compound, symmetry, case, theory, result, measured
Ga2 In1 Mn9, "P-62m, #189", "+2% biaxial strain in the (0001) plane, other dimensions held", SCAN, density of electronic states g(E) within roughly 0.4 eV on either side of the Fermi level 0.862 states/eV per atom; spin polarization near EF 25.66 %; largest local spin magnetic moment μ_spin 3.200 μ_B, -
ordered Zr0.5Ti0.5O2, "I-4m2, #119", -1.5% uniaxial strain along [001], rigid-ion Morse (force field), minimum optical phonon frequency ω_min at the Γ point (imaginary modes negative) 208.7 cm^-1, -
Ti3Nb3Ga2, Pmm2, -, GGA-PBE, density of electronic states g(E) within roughly 0.2 eV on either side of the Fermi level 1.297 states/eV per atom, -
Hf2 N5 Nb1 Ti2, "R3m, #160", +1% biaxial strain in the (0001) plane, GGA-PBE, lattice parameter a 3.147 Å; lattice parameter c 37.81 Å; volumetric mass density 9.460 g/cc; nearest-neighbor distance averaged over all atoms 2.199 Å; minimum first-shell distance around Hf 2.213 Å; largest Hf–ligand distance in the first coordination shell 2.264 Å, -
HfW2N3, P2/m, at 10 GPa, GGA-PBE, largest Hf–ligand distance in the first coordination shell 2.225 Å; relative change in volume ΔV/V0 -2.983 %, -
Al3 As1 P1 Sb1, "P3m1, #156", "+2% uniaxial strain along [11-20], other dimensions held", GW (G0W0 from PBE), calculated minimum direct band gap 0.986 eV, -
cubic ZrO2, Fm-3m, -, GGA-PBE, lattice parameter a 5.112 Å; volumetric mass density 6.127 g/cc; nearest-neighbor distance averaged over all atoms 2.213 Å, "a = 5.07 Å (fluorite), density 5.89 g/cm³ (cubic, single crystal, synthetic gem cubic zirconia)"
As1 B1 In1 P1, "Pmn21, #31", "-2.4% biaxial strain in the (001) plane, other dimensions held", GLLB-SC, calculated minimum direct band gap 0.593 eV, -
fluorite-type PtAl2, Fm-3m, -2% biaxial strain in the (001) plane, GGA-PBE, "density of electronic states g(E) within roughly 0.2 eV on either side of the Fermi level 0.397 states/eV per atom; mean carrier speed at the Fermi energy 9.727 10⁵ m/s; E_strained − E_unstrained 6.387 meV/atom; average in-plane normal stress (+ tensile, − compressive) -2.725 GPa", -
Co3 Ge2 Ni1 Si2, "Pm, #6", -, PET-OMat-S (machine-learned potential), mean atomic volume 12.6 A^3/atom, -
B3 Ga2 N3 P2, "Cm, #8", at 5 GPa, rVV10, average electron effective mass 0.42 m_e, -
Si3P4, P31c, -, PET-MAD-S 1.6 (machine-learned potential), mean atomic volume 20.7 A^3/atom, -